With PBEsol, we obtain for Zn4AlGaO7 [P63/mmc] (+3% biaxial strain in the (0001) plane, other dimensions held) an effective mass of electrons of 0.19 m_0.

With PBEsol, we obtain for BaBi2HfO6 [R3, rhombohedral] (+2.25% shear deformation between [0001] and [1-100]) (remark: doubtful) an effective mass of electrons of 0.83 m_0.

Calculations on Na3ScCl6 [R3, rhombohedral] with HSE06 (remark: doubtful) yield an effective mass of electrons of 5.75 m_0.

With PBEsol, we obtain for pyrite-type platinum pernitride an effective mass of electrons of 0.70 m_0.

With LDA, we obtain for SrPtF6 [Fm-3m, cubic] (ε_biax = +3% in the (001) plane) (remark: doubtful) an effective mass of electrons of 1.49 m_0.

Calculations on β-aluminum titanate (+2% strain applied along the [001] axis) with vdW-DF2 yield an effective mass of electrons of 2.38 m_0.

With r2SCAN, we obtain for NaScAg2Cl6 [R3, rhombohedral] (under an applied pressure of 1.5 GPa) (remark: doubtful) an effective mass of electrons of 2.95 m_0.

Calculations on C4H8N2O2Se [P-1, triclinic] (under an applied pressure of 4.5 GPa) with r²SCAN+D3(BJ) (remark: doubtful: the cell isn't fully relaxed) yield an effective mass of electrons of 3.44 m_0.

Calculations on Li2CdSTe [P3m1, trigonal] with r²SCAN+SOC yield an effective mass of electrons of 0.20 m_0.

With LDA, we obtain for a two-dimensional (2D) nanosheet of platinum dioxide an effective mass of electrons of 1.37 m_0.

Calculations on C10H10O4Te2 [P-1, triclinic] with MVS yield an effective mass of electrons of 1.25 m_0.

With LDA, we obtain for C4H4FN3O [P21/c, monoclinic] (under an applied pressure of 6 GPa) (remark: doubtful) an effective mass of electrons of 2.99 m_0.

Calculations on BaAgAuSiTe3Se [P1, triclinic] with r2SCAN yield an effective mass of electrons of 0.38 m_0.

Calculations on tungsten diselenide [P-6m2, hexagonal] with LDA yield an effective mass of electrons of 0.53 m_0.

With PBEsol, we obtain for Au2AsPS8 [P-4] an effective mass of electrons of 1.27 m_0.

Calculations on PdTe2Br6 [P-1, triclinic] with r²SCAN+D3(BJ) yield an effective mass of electrons of 0.83 m_0.

With PBEsol, we obtain for SiGe4C3 [I-42m, tetragonal] (ε_biax = +1.5% in the (100) plane) (remark: doubtful: the gap is so narrow that the bands may be inverted) an effective mass of electrons of 0.15 m_0.

Calculations on tin monoxide [Pca21, orthorhombic] (-1.5% strain applied along the [100] axis) with r²SCAN+rVV10 yield an effective mass of electrons of 0.46 m_0.

With r²SCAN+D3(BJ), we obtain for β-gallium(II) sulfide (+1.5% strain applied along the [11-20] axis) an effective mass of electrons of 0.45 m_0.

Calculations on Sr3Ta2O8 [R-3m, rhombohedral] (-2% strain applied along the [1-100] axis) with PBEsol (remark: doubtful: the cells may differ in a second way, such as a distortion that only some of them made, so their differences needn't come from the stated change) yield an effective mass of electrons of 0.42 m_0.

Calculations on Cs4RbCuSb2 [R-3m, rhombohedral] (+1% strain applied along the [1-100] axis) with PBEsol yield an effective mass of electrons of 0.20 m_0.

Calculations on 3R-tungsten disulfide [R3m, rhombohedral] with LDA yield an effective mass of electrons of 0.55 m_0.

Calculations on ZnNi2Br6 [P-31m] with rVV10 (remark: doubtful) yield an effective mass of electrons of 1.28 m_0.

With WC, we obtain for pyrochlore lanthanum stannate (under uniaxial strain of -3% in the [001] direction, other dimensions fixed) an effective mass of electrons of 0.33 m_0.